DFT results

According to DFT-HSE06, the platinum germanide Pt₃Ge₂ (Cmcm, orthorhombic) has a ΔE_f of -0.57 eV per atom. According to PET-OMat-S (machine-learned potential), the lead cadmium tin sulfide Pb₃CdSnS₅ (R3m, rhombohedral) has a ΔE_f of -0.51 eV per atom.